[HSE06@PBE] ordered AlTe0.25Se0.5S0.25 (space group P3): computed band gap = 1.79 eV
[rev-vdW-DF2] B1 ZnSe: computed band gap = 0.00 eV; vs measured: ZnSe (sphalerite, F-43m): band gap = 2.58 eV (at Γ)
[WC] cubic perovskite CsCdF3, biaxially strained by -1% in the (001) plane: computed band gap = 3.20 eV
[PBE+D3(BJ)] PbSiO3 (space group Pm-3m), biaxially strained by -0.8% in the (111) plane: computed band gap = 1.42 eV
[PBE] zinc-blende InP (space group F-43m): computed band gap = 0.68 eV; vs measured: band gap = 1.35 eV (300 K)
[AM05] ZrSiTe (space group P4/nmm): computed band gap = 0.00 eV
[PBEsol] D022-TiGa3 (space group I4/mmm), +0.8% biaxial strain in the (100) plane: computed band gap = 0.00 eV; vs measured: unstrained TiGa3 (tetragonal, I4/mmm): band gap = 0 eV (a metal, no gap)
[LDA] 2H-AlN, biaxially strained by +0.8% in the (10-10) plane: computed band gap = 4.11 eV; vs measured: unstrained AlN (P63mc): band gap = 6.1 eV
[HSE06] Al2CTe (space group R3m): computed band gap = 0.48 eV
[HSE06] rhombohedral BaTiO3 (space group R3m), +2% equibiaxial strain in (0001), other strain components zero: computed band gap = 4.14 eV; vs measured: unstrained BaTiO3 (tetragonal perovskite): band gap = 3.2 eV (approximate value)
[GLLB-SC] ordered W0.25Mo0.75S2, 2D form, uniaxial strain of +4.5% parallel to the shortest primitive vector, no Poisson relaxation: computed band gap = 1.58 eV
[PBE] ilmenite-type MnGeO3, biaxially strained by +1.6% in the (0001) plane: computed band gap = 0.94 eV
[HSE06@PBE] CsRbPtI6 (space group F-43m), biaxially strained by -2.4% in the (111) plane: computed band gap = 1.09 eV
[mBJ] La2Y2Lu2O9 (space group P3m1): computed band gap = 4.45 eV
[PBEsol] Ta2O5 (space group Pmmn), +2% biaxial strain in the (100) plane, other dimensions held: computed band gap = 2.34 eV; vs measured: unstrained Ta2O5 (phase not stated): band gap = 3.9 eV
[GW (G0W0 from PBE)] Cd3S2Se (space group P3m1), biaxially strained by -1% in the (0001) plane: computed band gap = 1.26 eV